When trisilylamine adsorbed on amorphous SiO2 with 4.1 Si-CH3 per nm² (molecularly adsorbed at 0.69 per nm²) is calculated with r²SCAN+rVV10 (remark: one small patch, and a learned potential made the glass), the surface deformation energy is 0.01 eV, the adsorbate distortion energy is 0.01 eV, the interaction energy of the deformed adsorbate and surface is -0.57 eV and the change in nonlocal dispersion energy on adsorption is -0.38 eV.

We ran r²SCAN+rVV10 on HCl on an initially clean, non-crystalline Al2O3 surface (molecularly adsorbed at 0.90 per nm²) (remark: one small patch, and a learned potential made the glass; at best metastable, as a reacted form is lower in r2SCAN+rVV10) and found that its surface deformation energy is 0.14 eV, its adsorbate distortion energy is 0.01 eV, its interaction energy of the deformed adsorbate and surface is -0.75 eV, its change in nonlocal dispersion energy on adsorption is -0.17 eV, its change in zero-point vibrational energy on adsorption is 0.06 eV and its highest harmonic vibrational frequency of the adsorbate is 2609 1/cm.

When acetylacetone (enol) adsorbed on Si(100)-(2×1), with one H on each dimer atom (molecularly adsorbed at 0.85 per nm²) is calculated with r²SCAN+rVV10 (remark: at best metastable, as a reacted form is lower in r2SCAN+rVV10), the surface deformation energy is 0.06 eV, the adsorbate distortion energy is 0.02 eV, the interaction energy of the deformed adsorbate and surface is -0.48 eV and the change in nonlocal dispersion energy on adsorption is -0.37 eV.

We ran r²SCAN+rVV10 on pyridine adsorbed on fluorinated monoclinic HfO2(-111), with 18.3 F per nm² (coverage 0.76 per nm², intact) (remark: the surface is metastable, as it has a lower form; a bond of the surface opens) and found that its surface deformation energy is 0.78 eV, its adsorbate distortion energy is 0.03 eV, its interaction energy of the deformed adsorbate and surface is -2.26 eV and its change in nonlocal dispersion energy on adsorption is -0.40 eV.

When H2S adsorbed on chlorinated rutile TiO2(110), with 2.6 terminal Cl and 2.6 bridging Cl per nm² (coverage 0.87 per nm², intact) is calculated with r²SCAN+rVV10, the surface deformation energy is 0.22 eV, the adsorbate distortion energy is 0.00 eV, the interaction energy of the deformed adsorbate and surface is -1.14 eV, the change in nonlocal dispersion energy on adsorption is -0.25 eV, the change in zero-point vibrational energy on adsorption is 0.08 eV and the highest harmonic vibrational frequency of the adsorbate is 2620 1/cm.